Calculated properties

Compound; System; Method; Remark; Result
non-crystalline Ga2O3; "Ga atom (neighbours O at 1.89, 1.90 and 1.93 Å; nearest metal Ga at 2.99 Å; 2.29 Å from the defect) with the most spin in its sphere at an O vacancy holding one H (charge 0; as H on metal; the missing O was bonded to 4 Ga; nearest metals Ga at 1.7 Å, Ga at 2.2 Å, Ga at 2.2 Å, Ga at 2.3 Å and Ga at 3.4 Å)"; r2SCAN meta-GGA; "a learned potential made the glass; this form is never the stable one in HSE06"; "s-orbital spin population in the atom's PAW sphere 0.242 electrons; l = 1 projected spin population in the atom's PAW augmentation sphere 0.121 electrons; l = 2 spin population in the atom's PAW augmentation sphere -0.006 electrons"
reaction Rh(MeCp)(chd)* → Rh(cyclo[C(CH2)CHCHCHCH])(chd)* + H* on Rh(211); chd: 1,3-cyclohexadiene; harmonic transition-state theory on RPBE//rev-vdW-DF2; an adsorbate's ring lies on the surface, and has nearly left its metal; "base-10 logarithm of the forward reaction rate constant in s⁻¹ at 200 °C 7.7; base-10 logarithm of the forward reaction rate constant in s⁻¹ at 300 °C 8.6; base-10 logarithm of the forward reaction rate constant in s⁻¹ at 400 °C 9.2"
Ru(10-10) with 1.1×10¹⁴ cm⁻² F adsorbed on the terrace; etch step *RuF4 + *F → RuF5(g) (the Ru is an adatom, and takes F from the terrace), surface area of 0.92 nm² per cell; RPBE//r2SCAN+rVV10; "not checked against measurements; its electronic state is in doubt; r2SCAN+rVV10's magnetism here may be an artefact"; energy change to the adsorbed product in its lowest-energy binding mode found 0.18 eV
bare Si0.5Ge0.5(100), with buckled dimers (p(2×2)); one impact of a neutral 5 eV H atom, incident along the normal, on a line that passes 0.80 Å from Ge at the top and 1.81 Å from Ge 1.5 Å below the top, slab at 0 K, depths below the host's highest atom, negative above it; r2SCAN molecular dynamics; one trajectory, not a mean; "E_k(slab) after 0.3 fs 0.00 eV; E_k(slab) after 2.3 fs 0.00 eV; E_k(slab) after 4.2 fs 0.00 eV; E_k(slab) after 6 fs 0.00 eV; E_k(slab) after 7.7 fs 0.06 eV; E_k(slab) after 8.4 fs 0.15 eV"
H interstitial near the interface of SiO2 on both c-plane faces of 4H-SiC (model no. 3); 0.1 Å into the amorphous SiO2 from interface 2, the C face, (000-1), of 4H-SiC against SiO2, bonded to 1 C at charge +1, bonded to 1 Si at charge -1; HSE06 hybrid DFT; "one site in one model; a metastable level; this method missed its lab check"; "+1/0 trap level above the valence band edge of 4H-SiC 3.04 eV; +1/0 transition level below the CBM of 4H-SiC 0.09 eV; ε(+1/0) − E_VBM, a-SiO2 5.67 eV; E_CBM(a-SiO2) − ε(+1/0) 1.80 eV"
beta-Si3N4; Re on the Si site, charge +1, spin 1, about Cs symmetry, nucleus: Si with 4 N at 1.73 to 1.76 Å, 3.25 Å from the atom with the most spin, mean of 2 alike; HSE06 hybrid DFT; -; "site spin magnetisation (Voronoi-cell integration) 0.014 electrons; s-orbital spin population in the atom's PAW sphere 0.003 electrons; local p-channel spin population (PAW-sphere projection) 0.006 electrons; d contribution to the site's PAW-sphere spin magnetisation 0.003 electrons"
Au adatom on freestanding 1H-MoS2 (monolayer, ε = 4% biaxial tension) with one S vacancy on each side, nearest to each other; relaxed adsorption geometry; r2SCAN+rVV10; -; "net atomic charge of Au from Bader analysis -0.28 e; Hirshfeld magnetic moment of Au 0.02 Bohr magnetons; total magnetisation 1 Bohr magnetons; shortest Au-Mo distance 2.71 Å"
bare GaN(10-10); "C atom (in C2H5Al; bonded to 2 H, C and Al) of reacted AlEt3 (split into C2H5Al (on Ga and N) and 2 × C2H5 (on Ga)), coverage 1.01 per nm²"; r2SCAN ΔSCF on r2SCAN+rVV10 geometries; "not checked against measurements; other products may be lower"; "C 1s BE shift from C bound to 2 H, C and Al in gas-phase TEAl -0.09 eV; initial-state core-level binding-energy shift of C 1s relative to C bonded to 2 H, C and Al in TEAl gas 1.19 eV; final-state term of the C 1s CLS (total minus initial-state part) relative to C bonded to 2 H, C and Al in gaseous AlEt3 -1.28 eV"
the reaction Ti(CH3)2Cp2* + H* → Ti(CH3)2(Cp)* + CpH* on Si/Ti-terminated C54-TiSi2(131) (axes a < b < c); -; optB88-vdW//rev-vdW-DF2; "the same calculation in rev-vdW-DF2 missed its lab check; the path may rise further; only an estimate, as no saddle converged"; activation energy E_a (reference: reactants adsorbed separately) 0.51 eV
fluorinated rutile SnO2(110) (9.3 F/nm²); reaction Sn* + 4 F* + CF3COOH(g) → Sn vacancy + SnF3(CF3COO)(g) + HF(g) at a top Sn atom (originally bonded to 5 O and 1 F), surface area of 1.29 nm² per cell; ωB97M-V//r2SCAN+rVV10; "r2SCAN+rVV10 missed its lab check on which materials etch; sensitive to the slab's thickness"; overall reaction energy, normalized per atom removed 5.97 eV
GaAs; Cr hopping between interstitial positions, path: the lowest for long-range travel, charge +1; DFT (PBEsol); the same calculation in r2SCAN missed its lab check; "lowest principal value of the migration dipole tensor, P_saddle − ⟨P_ground⟩ with the ground state averaged over its orientations (positive when it dilates the lattice) 1.2 eV; intermediate principal value of the saddle-point elastic dipole tensor relative to the orientation-averaged ground state (positive = expansive) 3.3 eV; largest eigenvalue of ΔP_ij = P_ij(saddle) − ⟨P_ij(ground state)⟩ averaged over orientations (positive for lattice expansion) 3.3 eV"
amorphous ternary oxide containing indium and zinc in a mole ratio of 1 to 2; "In atom (bonded to 6 O; 3.70 Å from the defect) at interstitial H (charge +1; as a hydroxyl; nearest metals In at 2.5 Å, In at 2.5 Å, In at 2.6 Å, In at 2.7 Å and In at 3.5 Å)"; HSE06 on r2SCAN geometries; "such values missed their lab check, which had only other elements; a learned potential made the glass; includes a lasting rearrangement of the glass"; ¹¹⁵In NQCC (C_Q) 186 MHz
silanol-terminated SiO2 (α-cristobalite, (101) face) with 4.9 single ≡Si–OH sites per nm²; "surface O atom (bonded to Si, and to Si of the adsorbate; 0.3 Å below the adsorbate-free surface's top heavy atom) beside the adsorbed product of the step O-SiH2Me* + O3 → O-SiHMe(OOOH)* (earlier: SiH3Me binds at O-H and loses H as H2), coverage 0.61 × 10¹⁴ cm⁻²"; r2SCAN ΔSCF on r2SCAN+rVV10 geometries; "its lab check passed, but had no case like this; the product may have lower forms"; "BE(O 1s) relative to E_vac of the surface prior to adsorption (single-line experimental calibration) 537.86 eV; O 1s relative binding energy (substrate line set to zero) -0.11 eV; ΔBE_initial(O 1s) vs. substrate peak -0.06 eV; final-state component of the O 1s CLS (referenced to the substrate line) -0.05 eV"
bare Co(0001); ordered monolayer of the carboxylic acid C13H10O2 (R-COOH → RCOO* + ½ H2, R = biphenyl-4-yl), 4.76 molecules per nm², 2 per cell; rev-vdW-DF2; "this kind of calculation missed its lab check; such changes were mostly too negative"; work function change upon coating -1.83 eV
amorphous In-Ga-Zn oxide (In:Ga:Zn = 1:3:2); "Ga atom (bonded to 4 O; 2.64 Å from the defect) at interstitial H (charge -1; as a hydroxyl; nearest metals Zn at 2.4 Å, Zn at 2.4 Å, Zn at 2.4 Å, Ga at 2.6 Å and In at 2.7 Å)"; LAK on r2SCAN geometries; "such values missed their lab check; a learned potential made the glass; metals trap two of the electrons, and in HSE06 such forms are almost never as stable as charge +1; includes a lasting rearrangement of the glass"; ⁷¹Ga QCC (C_Q) 12.0 MHz
free-standing ZrO2 slab (parent phase: tetragonal P42/nmc, orientation: (112), cation layers: 8); 1 adsorbed HCl per face per 37 Å² surface unit cell, indices based on a 3.6 × 3.6 × 5.2 Å unit cell; r2SCAN+rVV10; "not checked against measurements; the bare film is only metastable; it may have no barrier to the lower form; sensitive to the arrangement of H; only metastable"; ionization energy shift with respect to the bare film (referenced to the bulk band edge, average of both faces) 1.65 eV